First-principles data

WC gives TaW3Mo4 (Pmmm) a density of states within about 0.2 eV of the Fermi energy of 0.534 states/eV per atom.

LDA predicts that Nb5Mo (P4/mmm) has a density of states within about 0.2 eV of the Fermi energy of 1.123 states/eV per atom.

PBEsol predicts that InAl3N3P (Amm2) (on the lattice of GaAl3N3P) has a density of states within about 0.2 eV of the Fermi energy of 0.097 states/eV per atom.

MS-B86bl predicts that WTiMoS6 (P3m1) has a density of states within about 0.2 eV of the Fermi energy of 0.161 states/eV per atom.

r²SCAN gives Ca2LaS3 (P-3m1) a density of states within about 0.2 eV of the Fermi energy of 0.268 states/eV per atom, a Hill shear modulus of 42.67 GPa, an E_VRH of 105.7 GPa, an elastic constant C11 of 119.6 GPa, an elastic constant C12 of 34.87 GPa and an elastic constant C13 of 46.28 GPa.

SCAN predicts that Au3Al (P63/mmc) has a density of states within about 0.2 eV of the Fermi energy of 0.309 states/eV per atom.

WC predicts that Au4InSn3 (Pmm2) has a density of states within about 0.2 eV of the Fermi energy of 0.333 states/eV per atom.

r²SCAN+D3(BJ) gives 2H-tantalum(IV) selenide (shear strain of +2.25% between the [1-100] and [0001] directions) a density of states within about 0.2 eV of the Fermi energy of 0.781 states/eV per atom, an energy relative to the unstrained structure of 0.318 meV per atom and a shear stress of 0.200 GPa.